Calculated properties

At the r2SCAN+rVV10 level, an unsupported 6-cation-layer HfO2 (100) slab cleaved from the monoclinic P21/c phase (bare 2×1 slab) (remark: not checked against measurements; the k-mesh can miss a band edge) shows a mean ionization potential (IP) of the top and bottom surfaces of 7.56 eV, an electron affinity referenced to the mean vacuum level of the two surfaces of 3.37 eV and a calculated band gap (counting any surface states) of 4.19 eV. At the r2SCAN+rVV10 level, an unsupported 6-cation-layer ZrO2 (100) slab cleaved from the monoclinic P21/c phase (biaxial strain ε = -3%, bare surfaces) (remark: not checked against measurements; the k-mesh can miss a band edge) shows a mean ionization potential (IP) of the top and bottom surfaces of 7.55 eV, an electron affinity referenced to the mean vacuum level of the two surfaces of 3.27 eV and a calculated band gap (counting any surface states) of 4.28 eV. According to one-shot HSE06 on r2SCAN+rVV10 orbitals and geometries, a free-standing (111) film of 5 cation layers cut from polar orthorhombic (Pca21) Hf0.5Zr0.5O2 (polar axis c, Hf and Zr in alternate planes, 1×2 cell, with 1 × (O²⁻ added on the positive face and O²⁻ taken off on the negative face) per 91 Å² cell) (remark: this method missed its lab check; the k-mesh can miss a band edge) has a bulk-referenced IP on the positive side of the polarization of 8.08 eV and an ionization energy from the bulk VBM at the negative polar surface of 7.82 eV. According to one-shot HSE06 on r2SCAN+rVV10 orbitals and geometries, a free-standing TiO2(001) thin film (rutile, P42/mnm, 16 cation layers) (clean surface) (remark: not checked against measurements; the k-mesh can miss a band edge) has a mean ionization potential (IP) of the top and bottom surfaces of 6.79 eV. According to r2SCAN+rVV10, a vacuum-separated Hf0.5Zr0.5O2 (101) slab containing 6 cation planes and constructed from the tetragonal structure (space group P42/nmc) (indexed on a 3.6 × 3.6 × 5.2 Å cell, Hf and Zr in alternate planes, bare, doped with 2 Gd for Hf and 1 O vacancy per 45 Å² cell, dopants in the outermost cation layer) (remark: not checked against measurements; the doped film is only metastable; the k-mesh can miss a band edge; 4f levels left out) has a vacuum level on the side nearer the dopants minus the valence band edge energy of 6.92 eV, an ionization energy (IE) on the side opposite the dopants of 7.08 eV, a surface electron affinity on the side of the slab closer to the dopants of 2.61 eV, an electron affinity (EA) at the face farther from the dopants of 2.77 eV and a calculated band gap (counting any surface states) of 4.31 eV.